DFT results

formula & symmetry & system & functional & theoretical smallest direct gap [eV] \\
\hline
ZnCdS2 & R3m & - & DFT (r2SCAN) & 1.895 \\
Be2MgN2 & P-3m1 & +1% uniaxial strain along [0001], other dimensions held & PBE0 & 6.964 \\